First-principles data

[GGA-PBE] TaNbAsP (No. 44), As_P⁰, 36-atom simulation cell: density of electronic states g(E) within roughly 0.4 eV on either side of the Fermi level = 0.234 states/eV per atom
[GGA-PBE] InGaAlP3 (P3m1), Ge substituting for In, 1 in 4: calculated widest DOS gap near the Fermi level EF = 0.954 eV, calculated highest occupied to lowest unoccupied eigenvalue gap = 0.000 eV
[GGA-PBEsol] GaAlNP (No. 25), V_Al⁰, 32-atom simulation cell: maximum host-atom displacement = 0.636 Å
[PBE+D3] argutite (germanium dioxide), (100) surface, 13.3 Å thick film: EA = 6.42 eV
[GGA-PBE] Ni2CuSn (No. 40), (100) surface, 6.4 Å thick film: density of electronic states g(E) within roughly 0.2 eV on either side of the Fermi level = 0.672 states/eV per atom
[HSE] WSeTe (No. 186), sheet, 1-layer: calculated band gap = 1.95 eV
[r²SCAN] Y3InN4 (R-3m), Cd substituting for Y (site 1 of 2), 1 in 12: cell length a = 3.432 Å, lattice constant c = 33.12 Å, avg. dopant–NN distance (6 neighbors) = 2.483 Å, ΔV/V (per-atom volumes) = -0.428 %
[RPBE] aluminum arsenide (AlAs), (110) surface, 14.1 Å thick film: EA = 4.40 eV [expt.: AlAs (F-43m): electron affinity = 3.5 eV (approximate value)]
[rev-vdW-DF2] Nb3Se2S4 (P1) (remark: doubtful): density of electronic states g(E) within roughly 0.4 eV on either side of the Fermi level = 0.708 states/eV per atom
[SevenNet-l3i5 (machine-learned potential)] Mg4ZnO5 (No. 87), (110) surface, 4.7 Å thick film: surface formation energy = 1.60 J/m^2
[GGA-PBE] cobalt antimony sulfide (CoSbS) (No. 198), (001) surface, 11.7 Å thick film: ionization potential (IP) = 4.69 eV
[PET-OMat-S (machine-learned potential)] PaSO (No. 216), P_S, substituted fraction x = 1/8: substitution energy E_sub = 1.16 eV
[PET-OMAD-S (machine-learned potential)] Al4PSb3 (No. 25): heat of formation = -0.20 eV/atom
[GGA-PBEsol] TaTi3Ge2Si6 (No. 5): calculated band gap = 0.00 eV
[MACE-MPA-0+D3(BJ) (machine-learned potential)] InAlO3 (No. 146): atomic volume = 10.9 A^3/atom
[GGA-PBEsol] L11 NiCu, (10-10) surface, 4.3 Å thick film: surface formation energy = 2.33 J/m^2
[PBEsol+D3(BJ)] Na4SiGeS5O (No. 8): me* = 0.51 m_0
[GGA-PBEsol] NiAg (No. 166), (10-10) surface, 5.4 Å thick film: surface formation energy = 1.51 J/m^2
[r²SCAN] InGaTe2 (No. 166), Te_In⁰, 28-atom simulation cell: average outward displacement of the defect's nearest neighbors = 0.084 Å, maximum host-atom displacement = 0.088 Å
[GGA-PBE] YSc2N3 (C2/m): heat of formation = -1.79 eV/atom
[LDA] MoSTe (No. 186), sheet, 1-layer: calculated band gap = 1.13 eV
[revTPSS] HfTiGe2Si2 (F222): atomic volume = 15.6 A^3/atom
[r²SCAN] TaWMo2P4 (Amm2), S substituting for P (next to 3 Mo, 1 Ta and 2 W), 8.33% S: cell length a = 3.252 Å, b-axis length = 6.432 Å, lattice constant c = 11.30 Å, avg. dopant–NN distance (6 neighbors) = 2.470 Å, ΔV/V (per-atom volumes) = -0.039 %
[PBEsol+D3] MgIn2, (010) film, ~9 Å slab cut parallel to {001} of the tetragonal parent structure, with Cd occupying the outermost In sites: calculated band gap = 0.00 eV